Computed values

Compound	Theory	Remark	Thermochemical threshold at 0 K [eV]
appearance of H⁺ from gaseous GaH2Br under electron impact (co-products: GaHBr + 2 e⁻)	ωB97M-V//ωB97X-D3(BJ)	not checked against measurements	16.73
the gas-phase ion-pair formation e⁻ + FeO(OH)2 → FeO(OH)⁺ + OH⁻ + e⁻	r2SCAN-D4//ωB97X-D3(BJ)	not checked against measurements	10.98
ClCO + H⁻ channel of DEA to gaseous HCOCl	ωB97M-V//ωB97X-D3(BJ)	not checked against measurements	3.10
SiFCl2 + H⁻ channel of DEA to gaseous SiHFCl2	r2SCAN-D4//ωB97X-D3(BJ)	not checked against measurements	3.11